{"formula": "amorphous-phase InGaZnO₄", "case": "Zn atom (bonded to 4 O; 3.22 Å from the defect) at interstitial H (charge -1; as H on metal; nearest metals Zn at 1.6 Å, Zn at 1.8 Å, In at 2.7 Å, In at 2.7 Å and Zn at 3.2 Å)", "xc": "DFT (r2SCAN)", "remark": "such values missed their lab check; a learned potential made the glass; usually not the lowest form at this charge; includes a lasting rearrangement of the glass", "C_Q (e²qQ/h) of ⁶⁷Zn [MHz]": -14.6, "asymmetry parameter of the nuclear quadrupole interaction": 0.36}
{"formula": "AlMe2(OiPr) adsorbed on dried amorphous SiO2, with strained, exposed Si and 1.4 free OH per nm²", "case": "coverage 0.69 per nm², reacted: its Al on 1 O, its O on 1 Si, inserted into a surface bond, and in the surface 1 Si-O bond opened", "xc": "HSE06-D3//r²SCAN+rVV10", "remark": "the same calculation in r2SCAN+rVV10 missed its lab check; one small patch, and a learned potential made the glass; counts from the monomer, though the vapour can be largely dimers; the surface is metastable, as it has a lower form; other products may be lower", "adsorption energy with surface reaction, referenced to the gas-phase molecule (exothermic negative) [eV]": -3.64}